DFT results

Q: What does LAK on r2SCAN geometries give for an O atom (bonded to 1 In, 1 Ga and 2 Zn at 1.86 to 2.35 Å) (the higher in coupling of 2 such) in non-crystalline In–Ga–Zn oxide with [In]:[Ga]:[Zn] = 5:1:3 (quenched sample no. 1, free of defects) (remark: such values missed their lab check; a learned potential made the glass)?
A: The quadrupole coupling C_Q of ¹⁷O is 1.83 MHz.

Q: What does optB88-vdW//rev-vdW-DF2 give for the surface reaction H2(ads) + Cl(ads) → HCl(ads) + H(ads) on Mo(110) bearing 8.9 preadsorbed Cl per nm² (A = 1.12 nm²) (remark: the same calculation in rev-vdW-DF2 missed its lab check on clean surfaces' barriers; the layer rearranges into a higher form than its reference, and a lower one may exist; the barrier may be too high, as the path starts above the reactants' lowest state)?
A: The reverse activation barrier from the separately adsorbed products is 0.68 eV.

Q: What does r2SCAN+rVV10 give for a C atom (in C3H7O; bonded to 3 H and C; one of 2 alike) of reacted iPrOH (split into C3H7O (on Si) and H (on O)) on dried amorphous SiO2, with strained, exposed Si and 1.4 free OH per nm² (coverage 0.69 per nm²) (remark: one small patch, and a learned potential made the glass; the surface is metastable, as it has a lower form; other products may be lower)?
A: The bond length C-H is 1.09 Å, the bond length C-C is 1.51 Å and the height above the adsorbate-free surface's top heavy atom is 1.0 Å.

Q: What does r2SCAN+rVV10 give for an As dangling bond backed by one As atom, one Ga atom and one In atom near the Al2O3 interface with the As-terminated (001) face of In0.5Ga0.5As (1.4 Å into the In0.5Ga0.5As from interface 2, the lower As-terminated (001) face of In0.5Ga0.5As against Al2O3, total charge 0, reaction: As• + NH3 → As-NH2 + H) (remark: one path at one site in one model; the bonds that change differ from those named; the released atom ends up bonded, not free; not checked against measurements)?
A: The forward barrier is 0.93 eV.

Q: What does PBEsol + Landauer transport give for the C11b MoSi2 (112)[1-10] symmetric tilt GB with Sn on Mo sites (solute concentration per unit boundary area: 1.22 nm⁻²) (remark: the same calculation in r2SCAN missed its lab check on pure metals' clean boundaries; may not be converged; sensitive to the cell, as the crystal has few channels)?
A: The specific resistance added to the clean boundary's is -4.7 fΩ m², the specific resistance is 8.97 fΩ m², the mean electron reflection probability is 56.4 % and the Landauer conductance per area is 0.06292 ×10¹⁵ S/m².

Task: estimate the HSE06 on r2SCAN geometries result for an O atom (bonded to 2 In; to 3 In without the defect; 2.92 Å from the defect) at an O vacancy (charge 0; the missing O was bonded to 1 In, 1 Ga and 1 Zn; nearest metals Ga at 1.5 Å, Zn at 1.8 Å, In at 1.8 Å, In at 3.4 Å and Zn at 3.4 Å) in amorphous InGaZnO4 quenched at 3 K/ps (remark: such values missed their lab check; a learned potential made the glass).
Answer: quadrupole coupling C_Q of ¹⁷O 4.06 MHz

Q: What does LDA give for ZrO2:Ni (Pca2₁, 3.12% cation-site substitution, 1.56% of O sites vacant for charge balance) (0 GPa, one Zr31NiO63 quasirandom supercell, spatially uniform +P to −P switching, cross-plane oxygen motion through Pbcm) (remark: not checked against measurements)?
A: The switching barrier is 131.3 meV per formula unit, the energy of the reversed state relative to the start, with the dopants left in place is 0.0 meV per formula unit and the spontaneous polarization (half the charge switched along c) is 66.0 μC/cm².

Q: What does ωB97X-V give for the gas-phase silylation Ru(Me-amd)2(CO)2 + SiH4 → Ru(Me-amd)(SiH3)(CO)2 + HMe-amd (HMe-amd: N,N'-dimethylacetamidine, Me-amd: N,N'-dimethylacetamidinate)?
A: The Ru-Si distance (new bond in the first product) is 2.32 Å, the Ru-Si Mayer bond order (new bond in the first product) is 1.08 and the Hirshfeld charge on the Ru in the first product is 0.31 e.

Q: What does r2SCAN-D4//PBE0-D3(BJ) give for the gas-phase reaction FeCpEt(CO)2 → FeCp(CO)2 + Et?
A: The bond dissociation enthalpy at 298 K is 161.3 kJ/mol.

Task: estimate the harmonic transition-state theory on r2SCAN+rVV10//rev-vdW-DF2 result for the reaction Rh(cod)(Cp)* → Rh(Cp)* + cod* on Rh(111) precovered with 5.1 O per nm² (1.57 nm² cell, cod: 1,5-cyclooctadiene) (remark: the same calculation in rev-vdW-DF2 missed its lab check on clean surfaces' barriers; DFT didn't follow the whole path; the slab's lower magnetic state isn't used; may be too fast, as any rise to the separated fragments isn't counted).
Answer: log10 of the forward rate constant in s⁻¹ (200 °C) -6.2, log10 of the forward rate constant in s⁻¹ (300 °C) -2.9 and log10 of the forward rate constant in s⁻¹ (400 °C) -0.6

Task: estimate the ωB97M-V//ωB97X-D3(BJ) result for gaseous BF3(NHMe2) (name: (dimethylamine)trifluoroboron).
Answer: N 2p share of the orbital emptied by vertical ionization 38 %, F 2p share of the orbital emptied by vertical ionization 34 %, H 1s share of the orbital emptied by vertical ionization 13 %, C 2p share of the orbital emptied by vertical ionization 9 % and root-mean-square radius of the orbital emptied by vertical ionization 1.8 Å

Q: What does rev-vdW-DF2//r2SCAN+rVV10 give for Ti(OMe)4 adsorbed on Si(100)-(2×1), with one OH and one H on each dimer, and every OH on the same side of the row (coverage 0.85 per nm², reacted: TiC4H13O5 (with OH from the surface, on Si)) (remark: not checked against measurements; counts from the monomer, though the vapour can be largely dimers; other products may be lower)?
A: The reactive adsorption energy from the gas (negative if exothermic) is -0.92 eV.